DFT results

Q: What does r²SCAN+rVV10 give for CuV (Pm-3m)?
A: The mean density of states in a window of roughly ±0.2 eV centred on E_F is 0.773 states/eV per atom and the mean Fermi speed is 2.191 10⁵ m/s.

Task: estimate the DFT-PBEsol result for PbNb7 (I4/mmm).
Answer: mean density of states in a window of roughly ±0.2 eV centred on E_F 1.170 states/eV per atom

Task: estimate the DFT-HSE06 result for Pd2Ti (I4/mmm) (+3% uniaxial strain along [100]).
Answer: mean density of states in a window of roughly ±0.2 eV centred on E_F 0.375 states/eV per atom and mean Fermi speed 5.071 10⁵ m/s

Task: estimate the DFT-HSE06 result for Zr4Mg5 (I4/mmm) (-1% biaxial strain in the (110) plane).
Answer: mean density of states in a window of roughly ±0.2 eV centred on E_F 0.464 states/eV per atom, energy difference ΔE with respect to the unstrained lattice 1.442 meV atom⁻¹ and ⟨σ_∥⟩ (tension positive) -1.000 GPa

Q: What does SOGGA give for Mn2CoNi3 (Cmmm)?
A: The mean density of states in a window of roughly ±0.2 eV centred on E_F is 1.193 states/eV per atom, the spin polarization around the Fermi energy is 35.98 % and the maximum local spin moment is 2.702 Bohr magnetons.

Q: What does DFT-r2SCAN give for Co2Ca2N3 (C2/m)?
A: The mean density of states in a window of roughly ±0.2 eV centred on E_F is 0.684 states/eV per atom, the spin polarization around the Fermi energy is -7.95 % and the maximum local spin moment is 1.328 Bohr magnetons.

Q: What does DFT-r2SCAN give for ReRb3H6 (Fm-3m)?
A: The mean density of states in a window of roughly ±0.2 eV centred on E_F is 0.611 states/eV per atom, the spin polarization around the Fermi energy is -100 %, the elastic modulus C11 is 57.82 GPa, the elastic modulus C12 is 9.00 GPa, the elastic modulus C44 is -3.67 GPa and the maximum local spin moment is 1.926 Bohr magnetons.

Task: estimate the DFT-r2SCAN result for InSbO2 (R-3m).
Answer: mean density of states in a window of roughly ±0.2 eV centred on E_F 0.142 states/eV per atom